Calculated properties

When Fe(N2H4)(PO4) (Pccn) is calculated with r²SCAN shifted to the HSE06 gap, the long-wavelength refractive index is 1.79, the ion-clamped dielectric constant is 3.20, the n at 589 nm is 1.84, the long-wavelength birefringence is 0.087, the birefringence Δn at 589 nm is 0.104 and the V_d is 19. When Zr4IrCu (P4/mmm) is calculated with r²SCAN, the mean imaginary part of the interband dielectric function from 800 to 2500 nm is 49.